Computed values

Crystal; Space group; Method; Average electron effective mass [m_0]
Al2TeSe4; I4/m; r²SCAN+D3(BJ); 0.80